[HSE06 ΔSCF on r²SCAN geometries] β-gallia (#12), substitutional Na impurity at the Ga site (NaGa), charge -2, on the Ga site with 6 O at 1.94 to 2.07 Å, atom: O with 2 Ga at 1.78 Å and 1 Na at 2.11 Å, 2.1 Å from the defect (remark: such values missed their lab check): O 1s XPS chemical shift vs. the equivalent site in the defect-free crystal = -1.73 eV, O 1s BE shift referenced to the mean over O sites in the pristine host = -1.60 eV
[HSE06 ΔSCF on r²SCAN geometries] a-InGaZnO4 obtained at a quenching rate of 270 K ps⁻¹, O atom (neighbours Ga at 1.84 Å (which has 4 O), Zn at 1.97 Å (4 O), In at 2.08 Å (3 O); 2.93 Å from the defect) at an O vacancy holding one H (charge -1; as H on metal; the missing O was bonded to 1 In and 3 Zn; nearest metals In at 1.6 Å, In at 1.8 Å, Zn at 2.0 Å, Zn at 3.6 Å and In at 3.9 Å) (remark: not checked against measurements; a learned potential made the glass; metals trap two of the electrons, and in HSE06 such forms are almost never as stable as charge +1; includes a lasting rearrangement of the glass; without the cell's charged background, about 0.2 eV higher per unit of positive charge): O 1s binding energy relative to the average for oxygen in the defect-free film = 0.64 eV
[PBEsol ΔSCF on r²SCAN+rVV10 geometries] bare MgO(100) surface, O atom (in C5H7O2; bonded to C, and to Mg of the surface; accepting an H bond from O; one of 2 alike) of reacted acetylacetone (enol) (split into C5H7O2 (on Mg) and H (on O)), surface coverage 0.71 nm⁻² (remark: not checked against measurements; other products may be lower): chemical shift ΔE_b of the O 1s photoelectron line against C-bonded O in acetylacetone vapour = -1.76 eV
[PBEsol ΔSCF on HSE06 geometries] monoclinic HfO2(001) on amorphous SiO2, O atom (bonded to 1 Si at 1.68 Å and 2 Hf at 2.20 to 2.23 Å; 4.1 Å from the defect's centre; at the interface) at an O vacancy with added 2 H (charge +4; 0.9 Å into the amorphous SiO2 from the interface) in a stack (remark: atoms' shifts narrowly missed their lab check; one small model of the interface; includes a wider rearrangement of the stack; atoms move off their sites; the passivant doesn't stay bonded at the defect; the defect has rebonded away from its first site): O 1s CLS vs. the same atom with the defect absent = 2.96 eV, initial-state O 1s binding energy shift relative to the same atom in the defect-free structure = 2.45 eV, screening part of the defect-induced O 1s core-level shift (same atom, with vs. without the defect) = 0.51 eV
[HSE06 ΔSCF on r²SCAN geometries] amorphous-phase In2O3, O atom (neighbours In at 2.04 Å (which has 5 O), In at 2.07 Å (5 O), In at 2.16 Å (5 O); 2.89 Å from the defect) at an O vacancy (charge 0; the missing O was bonded to 4 In; nearest metals In at 1.6 Å, In at 2.1 Å, In at 2.1 Å and In at 2.7 Å) (remark: not checked against measurements; a learned potential made the glass; it may ionize in a larger cell): O 1s binding energy relative to the average for oxygen in the defect-free film = 0.29 eV
[PBEsol ΔSCF on HSE06 geometries] amorphous Al2O3 on amorphous InGaZnO4, O atom (bonded to 1 Ga at 1.78 Å and 2 Zn at 1.95 to 1.96 Å; 4.0 Å from the defect's centre; 1.3 Å into the amorphous InGaZnO4 from the interface) at an O vacancy with added N (charge +2; spin moment 1 μB; 2.6 Å into the amorphous InGaZnO4 from the interface) in a stack (remark: atoms' shifts narrowly missed their lab check; one small model of the interface; the mean of any spin-split line; includes a wider rearrangement of the stack; atoms move off their sites): O 1s CLS vs. the same atom with the defect absent = 1.06 eV
[PBEsol ΔSCF on r²SCAN geometries] monoclinic hafnium dioxide, substitutional W impurity at the Hf site (WHf), charge +2, atom: O with 1 W at 1.87 Å and 2 Hf at 2.20 to 2.26 Å, 1.9 Å from the defect (remark: such values missed their lab check): O 1s XPS chemical shift vs. the equivalent site in the defect-free crystal = 1.28 eV, O 1s BE shift referenced to the mean over O sites in the pristine host = 1.04 eV
[HSE06 ΔSCF on r²SCAN+rVV10 geometries] NH2/H-terminated Si(100)-(2×1) (one of each per dimer, all NH2 on the same side of the dimer row), O atom (in C5H8O2; bonded to H and C; accepting an H bond from N, donating an H bond to O) of reacted acetylacetone (enol) (inserted into a surface Si-Si bond), surface coverage 0.85 nm⁻² (remark: not checked against measurements; other products may be lower): core-level O 1s binding-energy shift (relative to O bonded to H and C in gaseous Hacac) = -1.50 eV
[PBEsol ΔSCF on r²SCAN+rVV10 geometries] Mo(110), with half a layer of O in threefold hollows (2×1), O atom (bonded to C) of intact adsorbed tricarbonyl(2,3-dimethylbutadiene)ruthenium, coverage 0.89 per nm² (remark: not checked against measurements; at best metastable, as a reacted form is lower): O 1s binding energy shift vs. C-bonded O in gaseous Ru(dmbd)(CO)3 after adding the work function of the surface without the adsorbate = -1.20 eV
[PBEsol ΔSCF on r²SCAN geometries] alpha-aluminium oxide, complex of a substitutional C impurity at the Al site and the Al vacancy (CAl–VAl), charge -2, atom: O with 3 Al at 1.76 to 1.85 Å, 2.0 Å from the defect (remark: such values missed their lab check): O 1s core-level shift (CLS) referenced to the ideal bulk crystal = -1.86 eV
[LAK ΔSCF on r²SCAN geometries] amorphous Al2O3 between TiN(001) electrodes with 5.2 more O per nm², O atom (bonded to 3 Al at 1.77 to 1.92 Å; 2.7 Å from the defect's centre; 3.8 Å into the amorphous Al2O3 from the electrode's outer plane) at H on O's site (1.8 Å into the amorphous Al2O3 from the electrode's outer plane) in a stack (remark: atoms' shifts narrowly missed their lab check; one small model of the interface; the stack has a lower, rebuilt form; the shift's zero is unsure by a few tenths of an eV): O 1s core-level shift relative to the mean binding energy 3 to 5.5 Å from the metal in defect-free amorphous Al2O3 = 0.38 eV
[PBEsol ΔSCF on HSE06 geometries] all-amorphous ZrO2-on-Al2O3 stack, O atom (bonded to 3 Al at 1.81 to 1.83 Å; 2.4 Å from the defect's centre; 3.9 Å into the amorphous Al2O3 from the interface) at an O vacancy (charge 0; 5.2 Å into the amorphous Al2O3 from the interface) in a stack (remark: atoms' shifts narrowly missed their lab check; one small model of the interface; includes this model's interface dipole): O 1s binding energy shift relative to the average inside the defect-free amorphous ZrO2 = 0.95 eV, O 1s initial-state shift with respect to the average binding energy in the interior of the amorphous ZrO2 without the defect = -0.12 eV, screening contribution to the O 1s binding-energy shift with respect to the average inside the a-ZrO2 without the defect = 1.07 eV
[HSE06 ΔSCF on r²SCAN geometries] amorphous Ga-Zn oxide (Ga:Zn = 1:5), O atom (neighbours Zn at 1.95 Å (which has 4 O), Zn at 1.95 Å (4 O), Ga at 2.08 Å (4 O), Zn at 2.11 Å (5 O); 3.87 Å from the defect) at an O vacancy holding one H (charge -1; as H on metal; the missing O was bonded to 1 Ga and 3 Zn; nearest metals Zn at 1.4 Å, Zn at 1.9 Å, Zn at 2.0 Å, Ga at 2.3 Å and Zn at 3.3 Å) (remark: not checked against measurements; a learned potential made the glass; it may ionize in a larger cell; metals trap two of the electrons, and in HSE06 such forms are almost never as stable as charge +1; without the cell's charged background, about 0.2 eV higher per unit of positive charge): O 1s binding energy relative to the average for oxygen in the defect-free film = -1.22 eV
[HSE06 ΔSCF on r²SCAN geometries] a-InGaZnO (In:Ga:Zn = 2:2:1), O atom (of a hydroxyl; neighbours In at 2.12 Å (which has 6 O), In at 2.25 Å (4 O), In at 2.43 Å (6 O); H at 0.969 Å; 0.97 Å from the defect) at interstitial H (charge -1; as a hydroxyl; nearest metals Ga at 2.7 Å, In at 2.7 Å, In at 2.8 Å, In at 2.9 Å and In at 3.1 Å) (remark: a learned potential made the glass; metals trap two of the electrons, and in HSE06 such forms are almost never as stable as charge +1; without the cell's charged background, about 0.2 eV higher per unit of positive charge): O 1s binding energy relative to the average for oxygen in the defect-free film = 0.69 eV
[PBEsol ΔSCF on r²SCAN geometries] germanium-I, complex of substitutional N and O at an interstitial site (N_Ge–O_i), at the measured lattice, charge +1, atom: O with 2 Ge at 1.76 to 1.82 Å, part of the defect (remark: such values missed their lab check; one k-point can split like atoms by about 0.3 eV; less sure, as charge may have moved towards the hole): O 1s core-level shift with respect to the oxygen interstitial in the 0 charge state = 0.42 eV
[r²SCAN ΔSCF] a-InGaZnO (In:Ga:Zn = 3:1:2), O atom (neighbours Zn at 1.83 Å (which has 3 O), Ga at 1.93 Å (5 O), In at 2.07 Å (5 O); 2.55 Å from the defect) at interstitial H (charge -1; as H on metal; nearest metals Zn at 1.7 Å, Ga at 1.8 Å, In at 2.6 Å, Ga at 3.2 Å and Zn at 3.2 Å) (remark: not checked against measurements; a learned potential made the glass; usually not the lowest form at this charge; without the cell's charged background, about 0.2 eV higher per unit of positive charge): O 1s binding energy relative to the average for oxygen in the defect-free film = -0.65 eV
[r²SCAN ΔSCF] amorphous In-Ga oxide (In:Ga = 1:1), O atom (neighbours Ga at 1.91 Å (which has 5 O), In at 2.09 Å (4 O), In at 2.13 Å (5 O); 3.06 Å from the defect) at an O vacancy (charge 0; the missing O was bonded to 2 In and 1 Ga; nearest metals In at 1.8 Å, In at 2.3 Å, Ga at 3.0 Å, Ga at 3.1 Å and Ga at 3.3 Å) (remark: not checked against measurements; a learned potential made the glass): O 1s binding energy relative to the average for oxygen in the defect-free film = -0.53 eV
[r²SCAN ΔSCF] amorphous In-Ga-Zn oxide (In:Ga:Zn = 5:1:6), O atom (neighbours In at 2.12 Å (which has 4 O), In at 2.19 Å (5 O), In at 2.26 Å (4 O), In at 2.46 Å (5 O); 2.33 Å from the defect) at an O vacancy (charge 0; the missing O was bonded to 4 In; nearest metals In at 1.5 Å, In at 2.1 Å, In at 2.2 Å, In at 2.6 Å and Zn at 3.7 Å) (remark: not checked against measurements; a learned potential made the glass): O 1s binding energy relative to the average for oxygen in the defect-free film = 0.32 eV
[HSE06 ΔSCF on r²SCAN geometries] amorphous In-Ga-Zn oxide (In:Ga:Zn = 1:2:1), O atom (neighbours Ga at 1.86 Å (which has 3 O), Ga at 1.89 Å (5 O), Zn at 1.93 Å (4 O); 2.48 Å from the defect) at an O vacancy (charge 0; the missing O was bonded to 2 Ga and 1 Zn; nearest metals Ga at 1.5 Å, Ga at 1.6 Å, Zn at 2.1 Å, Zn at 3.4 Å and Ga at 3.5 Å) (remark: not checked against measurements; a learned potential made the glass): O 1s binding energy relative to the average for oxygen in the defect-free film = -0.14 eV
[r²SCAN ΔSCF] amorphous In-Zn-O with In:Zn = 2:1, O atom (neighbours In at 2.12 Å (which has 5 O), In at 2.18 Å (6 O), In at 2.22 Å (5 O), In at 2.23 Å (6 O); 2.38 Å from the defect) at an O vacancy (charge +2; the missing O was bonded to 3 In and 1 Zn; nearest metals Zn at 1.9 Å, In at 2.1 Å, In at 2.4 Å, In at 2.9 Å and In at 3.3 Å) (remark: not checked against measurements; a learned potential made the glass; includes a lasting rearrangement of the glass; without the cell's charged background, about 0.2 eV higher per unit of positive charge): O 1s binding energy relative to the average for oxygen in the defect-free film = 0.34 eV
[r²SCAN ΔSCF on HSE06 geometries] all-amorphous HfO2-on-In3GaZn2O8 stack, O atom (bonded to 3 Hf at 2.12 to 2.34 Å; 3.5 Å from the defect's centre; 2.1 Å into the amorphous HfO2 from the interface) at an O vacancy (charge +2; 4.4 Å into the amorphous HfO2 from the interface) in a stack (remark: atoms' shifts narrowly missed their lab check; one small model of the interface; includes a wider rearrangement of the stack; atoms move off their sites; the defect has rebonded away from its first site): O 1s CLS vs. the same atom with the defect absent = 1.06 eV
[HSE06 ΔSCF on r²SCAN geometries] wurtzite ZnO (P63mc), Al on Zn's site next to a vacancy of Zn, charge -1, atom: O with 1 Al at 1.73 Å and 2 Zn at 1.93 to 1.94 Å, 1.7 Å from the defect (remark: such values missed their lab check): O 1s core-level shift (CLS) referenced to the ideal bulk crystal = -0.61 eV
[r²SCAN ΔSCF on HSE06 geometries] all-amorphous HfO2-on-InGaZnO4 stack, O atom (bonded to 1 H at 0.99 Å and 3 Hf at 2.13 to 2.67 Å; bonded to the added H; 2.6 Å into the amorphous HfO2 from the interface) at interstitial H (charge +1; 1.7 Å into the amorphous HfO2 from the interface) in a stack (remark: atoms' shifts narrowly missed their lab check; one small model of the interface; the band offset between the layers probably has the wrong sign): O 1s binding energy shift relative to the average inside the defect-free amorphous InGaZnO4 = 0.98 eV
[LAK ΔSCF on r²SCAN geometries] a-InGaZnO (In:Ga:Zn = 3:1:1), O atom (neighbours In at 2.06 Å (which has 5 O), In at 2.09 Å (5 O), In at 2.15 Å (5 O)), no defects, quench #1 (remark: not checked against measurements; a learned potential made the glass): O 1s binding energy relative to the average for oxygen in the defect-free film = -0.06 eV